Calculated properties

GaAgTe2 (space group P-4m2) by r²SCAN -> density 5.857 g/cm³, mean distance to the nearest neighbour 2.690 Å, lattice constant a 4.332 Å, lattice constant c 6.537 Å, mean distance from the Te site to its 4 nearest neighbours 2.714 Å [measured: GaAgTe2 (chalcopyrite, I-42d): density 6.05 g/cm³ (X-ray)]
Re4S2Te3Se3 (space group Pm) by r²SCAN+rVV10 -> density 9.207 g/cm³, mean distance to the nearest neighbour 2.483 Å, lattice constant a 6.043 Å, lattice constant b 3.187 Å, lattice constant c 13.38 Å, β of the conventional cell 90.28 °
IrGa6TeSe (space group P-6) by r²SCAN -> density 7.479 g/cm³, mean distance to the nearest neighbour 2.641 Å
CuAu (space group Pm-3m), (001) plane strained biaxially by +2.4% by r²SCAN -> density 14.86 g/cm³, mean distance to the nearest neighbour 2.667 Å, shortest distance from Au to its first shell of neighbours 2.667 Å, longest distance from Au to its first shell of neighbours 2.667 Å, strain normal to the (001) plane -4.417 % [measured: unstrained CuAu (tetra-auricupride, P4/mmm): density 15.03 g/cm³]
Cu4NaRbCl4I2 (space group Pm) by HSE -> density 3.816 g/cm³, mean distance to the nearest neighbour 2.521 Å, lattice constant a 7.341 Å, lattice constant b 5.407 Å, lattice constant c 8.877 Å, β of the conventional cell 110.6 °
La2NiVO6 (space group R-3) by HSE (remark: not the ground state) -> density 6.827 g/cm³, mean distance to the nearest neighbour 2.027 Å, lattice constant a 5.562 Å, lattice constant c 13.17 Å, mean distance from the V site to its 6 nearest neighbours 1.918 Å
fluorite-type NiSi2 by r²SCAN -> density 4.889 g/cm³, mean distance to the nearest neighbour 2.331 Å, lattice constant a 5.384 Å, mean distance from the Ni site to its 8 nearest neighbours 2.331 Å [measured: density 4.859 g/cm³ (C1, X-ray), a = 5.406 Å (cubic)]
Au2Ru3Sc6 (space group Immm) by r²SCAN -> density 7.901 g/cm³, mean distance to the nearest neighbour 2.784 Å, lattice constant a 4.605 Å, lattice constant b 6.427 Å, lattice constant c 13.73 Å, mean distance from the Au site to its 14 nearest neighbours 3.005 Å